{"formula": "monoclinic ZrO2", "sg": "P21/c, monoclinic", "case": "Au interstitial", "xc": "r2SCAN", "Bader charge of the Au atom (defect charge +3) [e]": 1.04, "Bader charge of the Au atom (defect charge +1) [e]": 0.33, "Bader charge of the Au atom (defect charge -1) [e]": -0.47}
{"formula": "amorphous In-Zn oxide (In:Zn = 1:2)", "case": "H atom (neighbours Zn at 1.68 Å (which has 4 O), In at 2.39 Å (5 O); nearest O at 2.44 and 2.60 Å) with the most spin in its sphere at interstitial H (charge 0; as H on metal; nearest metals Zn at 1.7 Å, In at 2.4 Å, Zn at 2.8 Å, In at 2.9 Å and Zn at 3.1 Å)", "xc": "HSE06 on r2SCAN geometries", "remark": "a learned potential made the glass; the structure isn't a minimum in HSE06; this form is never the stable one in HSE06", "net s spin on the atom (in its PAW sphere) [electrons]": 0.224}
{"formula": "Zr-N bond-breaking reaction in wet etching of an oxidized zirconium nitride surface (modeled as the cluster ZrF3-NHZr(OH)3) by aqueous HCl", "case": "3 additional explicit water molecules, 1 M preassociated etchant, incoming ligand binds to the metal first", "xc": "ωB97M-V/C-PCM//B3LYP-D4", "remark": "this method missed its lab check; the metal has fewer neighbors than in many solids, so may react far more easily than its film; the metal may hold too few waters; ωB97M-V's barriers on metals are below measured ones; forms with a further bridge, which can be much lower, were left out", "Gibbs energy barrier at 25 °C (largest rise from the reactants or any minimum reached first) [kJ/mol]": 75.3, "log10 of the Eyring rate per bond in s⁻¹ (25 °C, 1 mol/L of preassociated etchant)": -0.4}
{"formula": "OH/H-terminated Si(100)-(2×1) (one of each per dimer, all OH on the same side of the dimer row)", "case": "band of the skeletal bend at N bonded to two C and Hf (mixed with the skeletal bend at Hf bonded to three N and O; 2 modes per cell) at the reacting site after the step O-H* + Hf(NEtMe)4 → O-Hf(NEtMe)3* + HNEtMe, cell covering 1.2 square nanometres", "xc": "r2SCAN+rVV10", "remark": "the product may have lower forms", "harmonic wavenumber of the band's lowest mode [cm-1]": 421, "harmonic wavenumber of the band's highest mode [cm-1]": 436}